DFT results

crystal; symmetry; system; functional; remark; result
CuAu2AsSe4; I-4; -; r²SCAN, for the best-conducting or the mean polarisation; above a zero of ε1 at 0.26 eV that is too damped to count; lowest plasmon energy for the most conductive or the average polarisation 15.35 eV
Tb3Sb5O12; I-43m, no. 217; -; HSE; 4f levels left out; theoretical Eg^dir 4.26 eV
LuPtAu2; Pmmn, no. 59; gap: HSE06; r²SCAN, with independent particles; -; "thickness needed to block 193 nm light to OD 3 55 nm; index of refraction of the film at 193 nm 1.59; imaginary part of the film's refractive index at 193 nm 1.95"
ordered Mg0.25Zn0.75O; Pmn2_1, no. 31; -; r²SCAN; -; formation energy -1.9 eV/atom